DFT results

## tetragonal Sc2Co(101) surface (I4/mcm), terminated by a half-occupied layer of Co, with Sc beneath
DFT (r2SCAN) results
tensile surface stress averaged over directions: 1.3 N/m

## LaPdIn2 (Cmcm), (021) surface, ending in La over In
DFT (r2SCAN) results
tensile surface stress averaged over directions: 1.3 N/m

## hexagonal ZrP(0001) surface (P63/mmc), terminated by a half-occupied layer of P, with Zr beneath
DFT (r2SCAN) results
tensile surface stress averaged over directions: 0.7 N/m

## tetragonal La5ZnTe4(100) surface (I4/m), terminated by a half-occupied layer of LaZn, with LaTe beneath
r²SCAN+rVV10 results
tensile surface stress averaged over directions: 0.7 N/m

## rhombohedral In6Bi(10-10) surface (R-3), In-terminated, with In and In beneath
DFT (r2SCAN) results
tensile surface stress averaged over directions: -0.1 N/m

## Sc3FeSi3 (C2/m), (001) surface, ending in ScSi over Sc
DFT (r2SCAN) results
tensile surface stress averaged over directions: 1.7 N/m

## hexagonal V2CAs(0001) surface (P63/mmc), terminated by a half-occupied layer of As, with V beneath
DFT (r2SCAN) results
tensile surface stress averaged over directions: 4.9 N/m

## tetragonal HfCuGe2(001) surface (P4/nmm), terminated by a half-occupied layer of Ge, with Hf beneath
DFT (r2SCAN) results
tensile surface stress averaged over directions: 0.3 N/m

## orthorhombic ordered GeTe0.8S0.2(100) surface (Imm2), Ge5Te4S-terminated, with Ge5Te4S beneath
r²SCAN+rVV10 results
tensile surface stress averaged over directions: 0.9 N/m

## tetragonal YbMo2Al4(101) surface (I4/mmm), terminated by 2 Al, with Mo beneath
DFT (r2SCAN) results
tensile surface stress averaged over directions: 1.9 N/m

## orthorhombic ZrRhSi(001) surface (Pnma), Rh-terminated, with Si beneath
DFT (r2SCAN) results
tensile surface stress averaged over directions: 1.8 N/m

## rhombohedral CaIr3Si7(10-11) surface (R-3c), terminated by a half-occupied layer of IrSi, with Si beneath
DFT (r2SCAN) results
tensile surface stress averaged over directions: 0.7 N/m

## β-AuSe(001) surface, terminated by a half-occupied layer of Au, with Se beneath
r²SCAN+rVV10 results
tensile surface stress averaged over directions: 0.0 N/m

## B11 TiAg(101) surface (P4/nmm), Ti-terminated, with Ag beneath
DFT (r2SCAN) results
tensile surface stress averaged over directions: 1.9 N/m

## cubic PbTiO3(210) surface, terminated by a half-occupied layer of PbO, with TiO2 beneath
DFT (r2SCAN) results
tensile surface stress averaged over directions: 0.0 N/m

## BaSrGa2Si2 (P-3m1), (0001) surface, ending in half a plane of Ba over Ga
DFT (r2SCAN) results
tensile surface stress averaged over directions: 0.9 N/m

## orthorhombic YCo2Si(100) surface (Cmcm), YCo2Si-terminated, with YCo2Si beneath
DFT (r2SCAN) results
tensile surface stress averaged over directions: 0.7 N/m

## hexagonal Sc2BiSb(0001) surface (P63/mmc), terminated by a half-occupied layer of Bi, with Sc beneath
r²SCAN+rVV10 results
tensile surface stress averaged over directions: 0.4 N/m

## hexagonal La3TiSb5(10-11) surface (P63/mcm), terminated by a half-occupied layer of TiSb2, with La beneath
r²SCAN+rVV10 results
tensile surface stress averaged over directions: 1.5 N/m

## orthorhombic Zr3GaN(130) surface (Cmcm), Ga-terminated, with Zr beneath
DFT (r2SCAN) results
tensile surface stress averaged over directions: 2.2 N/m

## monoclinic LaS2(10-1) surface, La-terminated, with S beneath
DFT (r2SCAN) results
tensile surface stress averaged over directions: 0.1 N/m

## tetragonal Sc2SbTe(100) surface (P4/mmm), terminated by a half-occupied layer of ScSb, with ScTe beneath
r²SCAN+rVV10 results
tensile surface stress averaged over directions: 0.9 N/m

## monoclinic KNbPdTe3(10-1) surface (P21/m), PdTe-terminated, with Te beneath
r²SCAN+rVV10 results
tensile surface stress averaged over directions: -0.2 N/m

## monoclinic Y6As3PSe2(11-2) surface (C2/m), Y6As3PSe2-terminated, with Y6As3PSe2 beneath
DFT (r2SCAN) results
tensile surface stress averaged over directions: 1.4 N/m